Simulation summary

Q: What does MACE-MPA-0 (machine-learned potential) give for trigonal Na₂Mg₂Si₂O₇ [P3̄1m]?
A: The volume per atom is 11.2 Å³/atom.

Task: estimate the r2SCAN result for Ba2LiO2Br [R-3m].
Answer: calculated density 4.223 g/cc, average nearest-neighbor distance ⟨d_NN⟩ 2.318 Å, length of lattice vector a 4.181 Å, c-axis lattice parameter 30.66 Å and ⟨d_NN⟩ (Ba site, 3-fold coordination) 2.569 Å

Q: What does HSE06 give for C54 niobium disilicide?
A: The D(E) averaged from about 0.2 eV below to about 0.2 eV above E_F is 0.202 states/eV per atom.

Task: estimate the r2SCAN result for orthorhombic Y₂Pd₂CdHgGe₄ [C222].
Answer: D(E) averaged from about 0.4 eV below to about 0.4 eV above E_F 0.242 states/eV per atom and highest Γ-point phonon frequency of the simulation cell 277.8 cm-1

Task: estimate the PBEsol result for Sn2Si3C3 [Pm] (+0.5% biaxial strain in the (100) plane).
Answer: wavenumber of the lowest-lying optical phonon at the Brillouin zone centre (negative if imaginary) 75.53 cm-1

Q: What does HSE06 give for Zr3Nb3N4 [R32] (on the lattice of Zr3Mo3N4)?
A: The calculated band gap is 0.00 eV.

Task: estimate the optPBE-vdW result for ScTi2InN [P4/mmm].
Answer: volume per atom 15.9 Å³/atom

Task: estimate the WC result for tetragonal Ta-Nb-W-Zn compound TaNbWZn [I4/mmm].
Answer: D(E) averaged from about 0.4 eV below to about 0.4 eV above E_F 0.524 states/eV per atom

Task: estimate the PBEsol result for cubic rubidium hexafluoroplatinate(IV) (Rb₂PtF₆) [Fm3̄m].
Answer: volume per atom 17.6 Å³/atom

Task: estimate the rev-vdW-DF2 result for cubic Hf-Zn compound HfZn₃ [Pm3̄m].
Answer: D(E) averaged from about 0.2 eV below to about 0.2 eV above E_F 0.602 states/eV per atom and mean Fermi velocity ⟨v_F⟩ 4.913 10⁵ m/s

Task: estimate the r2SCAN result for TaGe2 [Fddd].
Answer: D(E) averaged from about 0.2 eV below to about 0.2 eV above E_F 0.302 states/eV per atom

Q: What does GW (G0W0 from HSE06) give for GaAlN2 [Pmmn] (-3% biaxial strain in the (100) plane)?
A: The calculated minimum direct band gap is 4.180 eV.

Task: estimate the SOGGA11 result for trigonal CdHgSe₂ (cadmium mercury selenide) [P3m1] (remark: without LO-TO splitting).
Answer: ω_max(Γ) 167 cm-1

Task: estimate the r2SCAN result for Hf2SiC [P63/mmc].
Answer: volume per atom 15.4 Å³/atom

Task: estimate the MACE-MPA-0 (machine-learned potential) result for Zr2PdNi3In2 [P-4m2].
Answer: shear modulus (VRH average) 35.25 GPa, modulus of elasticity (Hill average) 96.63 GPa, C11 193.7 GPa, C12 63.87 GPa, C13 113.2 GPa and C33 152.7 GPa

Q: What does r2SCAN give for trigonal CdGa₂SiO₆ [P3̄m1] (remark: doubtful: it includes the strain energy of another functional's geometry)?
A: The formation enthalpy is -1.83 eV atom⁻¹.

Q: What does PET-OMat-S (machine-learned potential) give for TiCu [Pmma] (remark: doubtful: it relaxed to a cell whose proportions differ from the given one's by over 8%; without LO-TO splitting)?
A: The ω_max(Γ) is 257 cm-1.

Task: estimate the PBEsol result for trigonal SnGeSi₄ [P3m1] (remark: without LO-TO splitting).
Answer: ω_max(Γ) 472 cm-1

Q: What does PBEsol give for tetragonal In₅P₂As₃ [I4̄m2]?
A: The formation enthalpy is -0.20 eV atom⁻¹.

Q: What does r2SCAN give for hexagonal lithium bismuthide (Li₃Bi) [P6₃/mmc]?
A: The volume per atom is 20.8 Å³/atom.

Q: What does r2SCAN give for PtAg [P-6m2]?
A: The D(E) averaged from about 0.2 eV below to about 0.2 eV above E_F is 0.385 states/eV per atom, the mean Fermi velocity ⟨v_F⟩ is 9.108 10⁵ m/s, the shear modulus (VRH average) is 59.26 GPa, the modulus of elasticity (Hill average) is 160.2 GPa, the C11 is 312.4 GPa and the C12 is 140.4 GPa.

Task: estimate the PBEsol result for tetragonal La-Ag-Zn compound La₄Ag₃Zn [P4/mmm] (pressurized to 8 GPa).
Answer: volume per atom 23.3 Å³/atom

Task: estimate the r2SCAN result for rhombohedral SnB₂TiS₆ [R3̄] (under biaxial strain of +0.5% in the (0001) plane).
Answer: elastic strain energy 0.369 meV/atom and mean biaxial stress (tension positive) 0.590 GPa

Task: estimate the PBEsol result for hexagonal CsIrS₂ (cesium iridium sulfide) [P6₃/mmc] (remark: without LO-TO splitting).
Answer: ω_max(Γ) 338 cm-1

Task: estimate the PET-OMat-S+D3(BJ) (machine-learned potential) result for rhombohedral zinc silicon nitride (ZnSiN₂) [R3̄m] (pressurized to 2 GPa).
Answer: volume per atom 8.5 Å³/atom

Q: What does B3PW91 give for trigonal RbLiZrF₆ (rubidium lithium zirconium fluoride) [P312]?
A: The calculated minimum direct band gap is 9.576 eV.

Q: What does MACE-MPA-0 (machine-learned potential) give for orthorhombic BaCdLa₂O₅ (barium cadmium lanthanum oxide) [Immm] (remark: without LO-TO splitting)?
A: The ω_max(Γ) is 729 cm-1.

Task: estimate the HSE06 result for rhombohedral Y₂Sc₂AlN₅ (yttrium scandium aluminum nitride) [R3m] (-1% axial strain in the [11̄00] direction).
Answer: mean strain normal to the load axis 0.260 %

Q: What does WC give for cubic Rb₂LiInF₆ (rubidium lithium indium fluoride) [Fm3̄m] (remark: without LO-TO splitting)?
A: The ω_max(Γ) is 497 cm-1.

Q: What does r2SCAN give for tetragonal Sc-Hf-Cd compound Sc₄HfCd [P4/mmm]?
A: The c-axis resistivity–mean free path product is 32.01 10⁻¹⁶ Ω m².

Task: estimate the PBEsol result for orthorhombic Sc-Pd-Cu-Al compound Sc₂PdCuAl₄ [Amm2].
Answer: incompressibility 109 GPa

Task: estimate the r2SCAN+D3(BJ) result for γ-InSe [R3m] (at 4.5 GPa).
Answer: dilatation ΔV/V -10.72 %